Computed values

When Ag7Ni3 [C2/m, No. 12] is calculated with DFT (LDA) (remark: doubtful: it includes the strain energy of another functional's geometry), the ΔHf is 0.3 eV per atom.
When YAlC [Cmcm, No. 63] is calculated with PET-MAD-S 1.6 (machine-learned potential), the K0 is 96 GPa.